Simulation summary

## Ga2MoTa2 (space group P4/mbm), (100) surface, thickness t = 13.4 Å
vdW-DF2 results
remark: doubtful: it includes the strain energy of another functional's geometry
surface formation energy: 1.70 J/m2

## BaRh2Sn (space group P63/mmc), (10-10) surface, thickness t = 7.9 Å
PET-OMAD-S (machine-learned potential) results
surface formation energy: 1.31 J/m2

## Pt8PdCu2 (space group C2/m), (100) surface, 13.4 Å film
DFT-PBEsol results
surface formation energy: 2.17 J/m2

## MgAc2O4 (space group I4/mmm), (100) surface, 3.9 Å film
DFT-HSE06 results
surface formation energy: 0.85 J/m2

## IO6RhSr (space group P312), (11-20) surface, thickness t = 5.2 Å
r²SCAN+rVV10 results
surface formation energy: 1.03 J/m2

## Co4Ti5W (space group P4/mmm), (110) surface, thickness t = 6.4 Å
SevenNet-l3i5 (machine-learned potential) results
surface formation energy: 1.69 J/m2

## NbRh5Zr6 (space group Immm), (001) surface, thickness t = 6.9 Å
r²SCAN+SOC results
remark: doubtful: it includes the strain energy of another functional's geometry
surface formation energy: 1.68 J/m2

## Ag2Pt3 (space group I4/mmm), (001) surface, thickness t = 10.1 Å
DFT-PBEsol results
surface formation energy: 1.22 J/m2

## F6GeK2 (space group Fm-3m), (111) surface, thickness t = 14.2 Å
DFT-r2SCAN results
surface formation energy: 0.13 J/m2

## Sc4PtIn3 (space group P4/mmm), (110) surface, 6.8 Å film
DFT-HSE06 results
remark: doubtful: it includes the strain energy of another functional's geometry
surface formation energy: 1.06 J/m2

## MgPd2Sb (space group Fm-3m), (110) surface, 9.1 Å film
WC results
remark: doubtful: it includes the strain energy of another functional's geometry
surface formation energy: 0.82 J/m2

## Rh2CuAl3 (space group P4/mmm), (110) surface, 8.3 Å film
HISS results
remark: doubtful: it includes the strain energy of another functional's geometry
surface formation energy: 1.87 J/m2

## HgS2SeZn2 (space group P3m1), (11-20) surface, thickness t = 7.9 Å
PET-MAD-S 1.6+D3(BJ) (machine-learned potential) results
surface formation energy: 0.48 J/m2

## AgAl2Ti (space group I-4m2), (100) surface, thickness t = 9.7 Å
DFT-PBEsol results
surface formation energy: 1.78 J/m2

## WPtNi2 (space group I-4m2), (100) surface, 7.3 Å film
DFT-r2SCAN results
surface formation energy: 2.81 J/m2

## RhSrZn (space group Pnma), (010) surface, thickness t = 9.0 Å
DFT-PBEsol results
surface formation energy: 0.89 J/m2

## HgZn3S3Se (space group R3m), (11-20) surface, 7.8 Å film
DFT-HSE06 results
surface formation energy: 0.30 J/m2

## Ga6P5Sb (space group Cm), (010) surface, 5.9 Å film
DFT-HSE06 results
surface formation energy: 0.92 J/m2

## AgIn3Pt2Y3 (space group P-62m), (10-10) surface, thickness t = 20.0 Å
r²SCAN+rVV10+SOC results
surface formation energy: 1.65 J/m2

## CoCuPt (space group I4mm), (100) surface, thickness t = 4.0 Å
DFT-PBEsol results
surface formation energy: 2.30 J/m2

## BeS3Te2Zn4 (space group R3m), (11-20) surface, thickness t = 3.9 Å
r²SCAN+rVV10+SOC results
remark: doubtful: it includes the strain energy of another functional's geometry
surface formation energy: 0.29 J/m2

## Au2Sn3 (space group R-3c), (10-11) surface, thickness t = 11.7 Å
r²SCAN+D3(BJ) results
remark: doubtful: it includes the strain energy of another functional's geometry
surface formation energy: 0.66 J/m2

## OSn2Ti6 (space group P-3m1), (0001) surface, thickness t = 18.9 Å
SevenNet-l3i5 (machine-learned potential) results
surface formation energy: 1.20 J/m2

## Rh2Sc7Se2 (space group Imm2), (010) surface, thickness t = 21.0 Å
r²SCAN+SOC results
remark: doubtful: it includes the strain energy of another functional's geometry
surface formation energy: 1.85 J/m2

## BGa2N3 (space group Imm2), (100) surface, thickness t = 5.9 Å
HSE12s results
remark: doubtful: it includes the strain energy of another functional's geometry
surface formation energy: 1.50 J/m2

## PdSe2Sn (space group R-3m), (11-20) surface, thickness t = 3.9 Å
SCAN+rVV10 results
remark: doubtful: it includes the strain energy of another functional's geometry
surface formation energy: 0.40 J/m2

## Au2Y3Zn (space group P4/mmm), (110) surface, thickness t = 12.6 Å
HSEsol results
remark: doubtful: it includes the strain energy of another functional's geometry
surface formation energy: 1.17 J/m2

## BaFeLaO4 (space group I4mm), (100) surface, thickness t = 9.4 Å
DFT-HSE06 results
remark: doubtful: it includes the strain energy of another functional's geometry
surface formation energy: 0.85 J/m2

## MnFe2Co8Ni (space group Cmm2), (010) surface, 10.5 Å film
DFT-r2SCAN results
remark: doubtful: it includes the strain energy of another functional's geometry
surface formation energy: 2.22 J/m2

## Zr2N2O (space group C2/m), (001) surface, 12.2 Å film
DFT-HSE06 results
surface formation energy: 0.88 J/m2

## Rh5Sc4Zr (space group P4/mmm), (101) surface, thickness t = 12.4 Å
DFT-HSE06 results
remark: doubtful: it includes the strain energy of another functional's geometry
surface formation energy: 2.11 J/m2

## F3Nb2O2 (space group C2/c), (001) surface, thickness t = 10.7 Å
r²SCAN+rVV10 results
surface formation energy: 1.22 J/m2